First-principles data

At the r2SCAN meta-GGA level, Co on Al's site in α-Al2O3 (R-3c) (in its lowest form at each charge) (remark: the supercell may bias an open shell's anisotropy; not checked against measurements) shows a dE_f/dε_∥ ((001) biaxial strain, tension positive, charge state +1, EF = E_VBM) of 68 meV/% and a ∂E_form/∂ε for [100] uniaxial loading with free lateral relaxation, tensile strain positive, charge +1, Fermi energy at the VBM of 24 meV/%.
According to HSE06 hybrid DFT, the point defect Co_Ga in monoclinic gallium sesquioxide (lowest-energy structure taken separately for each charge) (remark: the supercell may bias an open shell's anisotropy; not checked against measurements) has a dE_f/dε_∥ ((001) biaxial strain, tension positive, charge state +1, EF = E_VBM) of 87 meV/% and a ∂E_form/∂ε for [100] uniaxial loading with free lateral relaxation, tensile strain positive, charge +1, Fermi energy at the VBM of 33 meV/%.